r²SCAN+rVV10 predicts that Cs$_{2}$OSeCl$_{4}$ [Cmcm, orthorhombic] has an electric field gradient V$_{zz}$ at O of 12.8 ×10²¹ V/m², an asymmetry parameter of the electric field gradient at O of 0.02, an absolute value of the nuclear quadrupole coupling constant of oxygen of 7.91 MHz, a highest O NQR frequency of 2.37 MHz, an electric field gradient V$_{zz}$ at Se of -32.8 ×10²¹ V/m² and an asymmetry parameter of the electric field gradient at Se of 0.02. r²SCAN gives InAg$_{2}$EuS$_{4}$ [I-42m, tetragonal] an absolute value of the nuclear quadrupole coupling constant of sulfur of 14.8 MHz and a highest S NQR frequency of 7.41 MHz. r²SCAN+rVV10 gives PbTl$_{3}$K$_{3}$Br$_{8}$ [R-3m, rhombohedral] a ΔH$_{f}$ of -1.36 eV atom⁻¹. r²SCAN predicts that Al$_{7}$Au$_{2}$La$_{3}$ [R-3m, rhombohedral] has a modulus of rigidity (G) of 52.0 GPa, an E-modulus of 130 GPa, a Poisson's ratio of 0.25, a density ρ of 6.58 g cm⁻³, a bulk modulus of elasticity of 84.8 GPa and a universal anisotropy index A^U of 0.15. r²SCAN gives GaAu$_{6}$Ca$_{2}$ [P-3m1, trigonal] a Ca 3d contribution to N(E$_{F}$) in states per eV per Ca atom of 0.37, an Au 5d contribution to N(E$_{F}$) in states per eV per Au atom of 0.096, a Ga 4s contribution to N(E$_{F}$) in states per eV per Ga atom of 0.099 and a Ga 4p contribution to N(E$_{F}$) in states per eV per Ga atom of 0.38. r²SCAN predicts that Ta$_{12}$P$_{7}$ [P-6, hexagonal] has a worst-axis ρ$_{0λ}$ of 54.5 ×10⁻¹⁶ Ω m². r²SCAN predicts that CoSi$_{64}$ [R-3m, rhombohedral] has a ΔH$_{f}$ of 0.03 eV atom⁻¹. r²SCAN predicts that PtCa$_{2}$P$_{2}$ [C2/m, monoclinic] has a reflectivity (450 nm) of 34 %, a reflectivity (550 nm) of 34 %, a reflectivity (633 nm) of 34 % and a reflectivity (650 nm) of 35 %.